Simulation summary

Sb substituting for Te (next to 3 Pb and 3 Sn) in Pb3Sn2HgTe6 [P-1] (1 in 18) was studied in GGA-PBEsol, where its lattice constant a equals 4.456 Å, its lattice constant b equals 8.881 Å, its lattice constant c equals 10.00 Å, its mean distance from the doped site to its 6 nearest neighbours equals 3.089 Å and its change in volume per atom equals -0.689 %.
As substituting for Se in AgIn5S4Se4 [P-42m] (1 in 8) was studied in r²SCAN, where its lattice constant a equals 5.709 Å, its lattice constant c equals 11.78 Å, its mean distance from the doped site to its 3 nearest neighbours equals 2.572 Å and its change in volume per atom equals -0.626 %.
A Co-for-Ta substitution (Co_{Ta}) in orthorhombic LaTaO₄ (substitution level 1/4) was studied in HSE, where its lattice constant a equals 3.903 Å, its lattice constant b equals 14.61 Å, its lattice constant c equals 5.562 Å, its mean distance from the doped site to its 6 nearest neighbours equals 1.876 Å and its change in volume per atom equals -3.579 %.
Within r²SCAN, a Cl-for-B substitution (Cl_{B}) (9-fold site) in monoclinic Ti₃B₄ [C2/m] (substitution level 1/20) is found to have a lattice constant a of 4.478 Å, a lattice constant b of 13.80 Å, a lattice constant c of 3.062 Å, a mean distance from the doped site to its 2 nearest neighbours of 2.204 Å and a change in volume per atom of 1.866 %.